Within HSE06 hybrid DFT, YI3 (space group P63/m) (keeping the NpI3 lattice) is found to have a computed lowest direct band-gap energy E_dir of 3.090 eV.
Cd2AlBiO6 (space group R3) was studied in HSE06 hybrid DFT, where its computed lowest direct band-gap energy E_dir equals 1.978 eV.
CrOs3 (space group Pmmn) was studied in r2SCAN meta-GGA, where its lattice constant a equals 4.257 Å, its lattice constant b equals 5.396 Å, its cell parameter along the c axis equals 4.679 Å, its ρ_calc equals 19.24 g/cm3 and its average distance from each atom to its closest neighbor equals 2.623 Å.
Co3Al2Se6 (space group R3) was studied in DFT (PBEsol), where its formation enthalpy equals -0.31 eV atom⁻¹.
GdMnTiSn2 (space group I-4m2) was studied in PBEsol+SOC (remark: not the ground state; doubtful), where its magnetic moment per atom equals 1.68 μB per atom.
UV2 (space group Fd-3m) was studied in DFT (PBEsol), where its formation enthalpy equals 0.20 eV atom⁻¹.
SO2 (space group Aea2) (P = 3 GPa) was studied in DFT-LDA, where its me* equals 1.36 m_0.
Mg5Zr3 (space group I4/mmm) was studied in HSE06 hybrid DFT, where its formation enthalpy equals 0.11 eV atom⁻¹.
Within PBE0, BaC4O4 (space group I41/amd) is found to have a computed lowest direct band-gap energy E_dir of 6.409 eV.
SrSbS4 (space group P-1) was studied in WC, where its harmonic mean of the directional hole effective masses equals 0.910 m_0.
Within r2SCAN meta-GGA, Cd5MgS5Se (space group Cm) is found to have a me* of 0.17 m_0.
Within DFT (PBEsol), BaSrMnVO6 (space group F-43m) is found to have a magnetic moment per atom of 0.21 μB per atom.